compound	symmetry	theory	remark	c lattice constant [Å]
tetragonal HfTa3Ga4Sb4	I4mm	r²SCAN	doubtful: two programs disagree under PBEsol	16.85